Computed values

Hf₄CuAu in P4/mmm
functional: DFT (r2SCAN)
average Cu Bader charge: -1.24 e
average Au Bader charge: -1.48 e

Na₄Pu₃HfS₈ in R3̄m
functional: DFT (r2SCAN)
average Na Bader charge: 0.87 e
average Pu Bader charge: 1.71 e
average Hf Bader charge: 2.23 e
average S Bader charge: -1.35 e

NbCuP2 in Pnma
functional: DFT (r2SCAN)
average Nb Bader charge: 1.41 e
average Cu Bader charge: 0.25 e
average P Bader charge: -0.83 e

LaMg₁₁Cu in C2/m
functional: DFT (r2SCAN)
average La Bader charge: 1.07 e
average Cu Bader charge: -4.98 e

La₅RhSi₂ in Pnma
functional: DFT (r2SCAN)
average La Bader charge: 1.17 e
average Rh Bader charge: -1.97 e
average Si Bader charge: -1.93 e

Na₇Ta(SO₄)₆ in R3̄
functional: DFT (r2SCAN)
average Na Bader charge: 0.91 e
average Ta Bader charge: 3.12 e
average S Bader charge: 4.07 e
average O Bader charge: -1.41 e

Ti₄Co₂Pt₃ in P3̄m1
functional: DFT (r2SCAN)
average Ti Bader charge: 1.48 e
average Co Bader charge: -0.38 e
average Pt Bader charge: -1.72 e

BaPdSeO6 in P312
functional: DFT (r2SCAN)
average Ba Bader charge: 1.71 e
average Pd Bader charge: 1.51 e
average Se Bader charge: 2.86 e
average O Bader charge: -1.01 e

CeFe₄As₁₂ in Im3̄
functional: DFT (r2SCAN)
average Ce Bader charge: 1.59 e
average Fe Bader charge: 0.22 e
average As Bader charge: -0.21 e

Y₆CuTe₂ in P6̄2m
functional: r²SCAN+rVV10
average Y Bader charge: 1.01 e
average Cu Bader charge: -2.34 e
average Te Bader charge: -1.86 e

Co₅B₂P in I4/mcm
functional: DFT (r2SCAN)
average Co Bader charge: 0.27 e
average B Bader charge: -0.36 e
average P Bader charge: -0.61 e

Ca₂Pd₄As₃P in P4̄m2
functional: DFT (r2SCAN)
average Ca Bader charge: 1.46 e
average Pd Bader charge: -0.38 e
average As Bader charge: -0.33 e
average P Bader charge: -0.40 e

Ti6MnCo5 in Immm
functional: DFT (r2SCAN)
average Ti Bader charge: 1.30 e
average Mn Bader charge: -1.20 e
average Co Bader charge: -1.32 e

Rb₂NaTlAs₂ in Ibam
functional: r²SCAN+rVV10
average Rb Bader charge: 0.73 e
average Na Bader charge: 0.80 e
average Tl Bader charge: 0.25 e
average As Bader charge: -1.26 e

Sr₂MgBiSb in Cmc2₁
functional: r²SCAN+rVV10
average Sr Bader charge: 1.40 e
average Mg Bader charge: 1.48 e
average Bi Bader charge: -2.09 e
average Sb Bader charge: -2.19 e

Pt₃Ga₂S₂ in R3̄m
functional: DFT (r2SCAN)
average Pt Bader charge: -0.23 e
average Ga Bader charge: 0.79 e
average S Bader charge: -0.45 e

AgGa₈Al₅ in I4̄
functional: DFT (r2SCAN)
average Ag Bader charge: -0.20 e
average Ga Bader charge: -0.57 e
average Al Bader charge: 0.95 e

NaAgCl₃ in R3̄c
functional: DFT (r2SCAN)
average Na Bader charge: 0.91 e
average Ag Bader charge: 0.84 e
average Cl Bader charge: -0.58 e

Ca₃MgCu₂ in C2/m
functional: DFT (r2SCAN)
average Ca Bader charge: 1.06 e
average Mg Bader charge: 0.72 e
average Cu Bader charge: -1.96 e

Ca2CuF6 in Cmce
functional: r²SCAN+U
average Ca Bader charge: 1.70 e
average Cu Bader charge: 1.42 e
average F Bader charge: -0.80 e

Mg₂Zr in Cmcm
functional: DFT (r2SCAN)
average Mg Bader charge: 0.59 e
average Zr Bader charge: -1.18 e

Y3Au2Ge4 in C2/m
functional: DFT (r2SCAN)
average Y Bader charge: 1.76 e
average Au Bader charge: -1.33 e
average Ge Bader charge: -0.65 e

NpH₃F₉ in Cc
functional: r²SCAN+rVV10
average Np Bader charge: 3.20 e
average H Bader charge: 0.76 e
average F Bader charge: -0.61 e

ScTi₉N₉ in P1̄
functional: DFT (r2SCAN)
average Sc Bader charge: 1.73 e
average Ti Bader charge: 1.67 e
average N Bader charge: -1.86 e